r2SCAN meta-GGA gives Rh6Nb7 [R-3m] a magnetic moment per atom of 0.0 Bohr magnetons per atom.